compound & case & theory & remark & highest zone-center phonon frequency [cm⁻¹] \\
\hline
CsCl-type caesium auride & uniaxial strain ε = +2.4% along [001] & PBE+D4 & without LO-TO splitting & 56 \\